Simulation summary

RbAlS2 in Ama2, #40; PBEsol (remark: doubtful); harmonic mean of the directional hole effective masses: 2.247 m_0
HgBiAs in R3m, #160; HSE06; calculated bandgap energy: 0.00 eV
TaWNi12Ga2 in I4/mmm, #139; LDA (remark: doubtful: it includes the strain energy of another functional's geometry); energy relative to the composition-weighted average of WNi6Ga and TaNi6Ga in their P4/mmm forms: -3.575 meV/atom
Hf2ZrTiN4 in R-3m, W substituting for Hf, 1 in 8; r2SCAN; a: 3.161 Å; cell length c: 30.86 Å; average bond length at the dopant site (6 nearest neighbors): 2.241 Å; relative variation of the volume per atom: -0.882 %
PbN3Br in Pnma, #62, C substituting for N (site 3 of 3), 1 of 24 replaced; r2SCAN; total spin magnetic moment of the cell: 1 Bohr magnetons; largest local spin magnetic moment μ_spin: 0.273 Bohr magnetons
In5GaN6 in P2, #3; HSE06; calculated maximum gap around the Fermi energy: 0.792 eV; calculated HOMO-LUMO gap: 0.792 eV
LaRh2Cu4 in I4/mmm, #139, Zr substituting for La, 1 of 4 replaced; HSE06; near-Fermi-level density of states (DOS, window half-width ≈ 0.4 eV): 0.532 states/eV per atom
WMo3C4 in Pmn2_1, #31, neutral Mo-on-W antisite, 32-atom supercell, elemental reference states; r2SCAN; defect formation enthalpy ΔHf: 0.03 eV
Ga3AlP3As in Pmm2, #25, Si substituting for Ga (site 3 of 3), 1 of 12 replaced; HSE06; calculated maximum gap around the Fermi energy: 1.958 eV; calculated HOMO-LUMO gap: 0.000 eV
SrMgZn, (001) film, about 8 Å thick (on the ordered crystal's own axes); N12-SX; work function: 2.05 eV
TiNb3Ga2 in Cmmm, (100) surface, 10.7 Å film; r2SCAN; work function: 4.01 eV
TaRh2Al in I4/mmm, #139, neutral Al-on-Rh antisite, 32-atom supercell, elemental reference states; WC (remark: doubtful: it includes the strain energy of another functional's geometry); defect formation enthalpy ΔHf: 1.75 eV
BaAu3Ge in I4mm, #107, (1 0 0) surface, t_film = 9.5 Å; r²SCAN+SOC; near-Fermi-level density of states (DOS, window half-width ≈ 0.2 eV): 0.456 states/eV per atom
Fe2PdMnCo5 in Cm; PET-OMat-S (machine-learned potential); shear modulus (VRH average): 121.1 GPa; modulus of elasticity (Hill average): 257.4 GPa; ω_max(Γ) of the simulation cell: 275.5 cm^-1; energy relative to the composition-weighted average of Fe2PdMn6 and Fe2PdCo6 in their C2/m forms: 28.10 meV/atom; Poisson's ratio (Hill): 0.063; longitudinal wave speed cL in a polycrystal: 5.211 km s⁻¹
Cd4SSe2Te in Amm2, #38; r2SCAN; formation energy: -0.69 eV atom⁻¹
Fe3Ga, (10-10) slab, thickness ≈ 13 Å, Co substituted for the outermost Fe; HSEsol (remark: doubtful); work function: 4.86 eV
Ba3Ge4 in Immm, #71, (1 0 0) surface, t_film = 10.6 Å; HSE06; near-Fermi-level density of states (DOS, window half-width ≈ 0.2 eV): 0.294 states/eV per atom
ScMnRuSi2 in I-4m2, (100) surface, 3.9 Å film; r²SCAN+rVV10; magnetic moment per atom: 0.86 μB/atom
Ag2In3 in P4/mbm, #127, (1 0 0) surface, t_film = 11.2 Å; vdW-DF-cx; work function: 3.97 eV
Hf3B2Bi in P6_3/mmc, #194, neutral N interstitial, 36-atom simulation cell; WC; near-Fermi-level density of states (DOS, window half-width ≈ 0.4 eV): 0.391 states/eV per atom
PdRh2S4 in I4_1/amd, #141, neutral S-on-Rh antisite, 28-atom simulation cell; r2SCAN; near-Fermi-level density of states (DOS, window half-width ≈ 0.4 eV): 0.485 states/eV per atom
FeCo2Al8 in Immm, neutral Al vacancy (11-fold site), 33-atom cell; r2SCAN (remark: not the ground state); mean outward NN displacement Δr around the defect: -0.149 Å; largest host-atom relaxation distance: 1.240 Å
Nb9Ni2Pt16 in Immm, close pair; SevenNet-0 (machine-learned potential); pair association energy (negative favors association): 0.080 eV
Mo2As3P in P1, #1; PET-OMat-S (machine-learned potential); shear modulus (VRH average): 91.13 GPa; modulus of elasticity (Hill average): 225.3 GPa; ω_max(Γ) of the simulation cell: 376.8 cm^-1; energy relative to the composition-weighted average of MoP2 and MoAs2 in their Cmc21 forms: 16.75 meV/atom; Poisson's ratio (Hill): 0.236; longitudinal wave speed cL in a polycrystal: 5.949 km s⁻¹
In3Ga2Al3P8 in Pm, #6, neutral P vacancy (site 4 of 8), 32-atom supercell, elemental reference states; PET-OMat-S+D3(BJ) (machine-learned potential); defect formation enthalpy ΔHf: 2.15 eV
Y8PtSe3S4 in R-3m, neutral Se-on-S antisite (site 1 of 2), 64-atom cell, from the pure elements; HSE06 (remark: doubtful: it includes the strain energy of another functional's geometry); defect formation enthalpy ΔHf: 0.19 eV
Mg2Zn2S3Se in R3m, In substituting for Zn (next to 4 S), 1 in 8; r2SCAN; a: 4.003 Å; cell length c: 38.86 Å; average bond length at the dopant site (4 nearest neighbors): 2.600 Å; relative variation of the volume per atom: 2.698 %
CdZn7SeTe7 in Pm, #6, neutral H interstitial, 32-atom simulation cell; PBEsol; calculated maximum gap around the Fermi energy: 0.754 eV; calculated HOMO-LUMO gap: 0.000 eV
MoPt2 in C2/m; TM; near-Fermi-level density of states (DOS, window half-width ≈ 0.4 eV): 0.601 states/eV per atom
Rh4Pt5, (110) slab, roughly 12 Å in thickness, a {100} face of the cubic parent, outermost platinum substituted with nickel; r2SCAN; near-Fermi-level density of states (DOS, window half-width ≈ 0.2 eV): 1.211 states/eV per atom; spin polarization near EF: -4.23 %; largest local spin magnetic moment μ_spin: 1.236 Bohr magnetons
Mo2SeS3, sheet; GW (G0W0 from PBE); calculated bandgap energy: 2.50 eV
MgAl10O16 in R3m, #160, F substituting for O (site 1 of 8), 1 of 16 replaced; PBEsol; calculated maximum gap around the Fermi energy: 3.552 eV; calculated HOMO-LUMO gap: 0.000 eV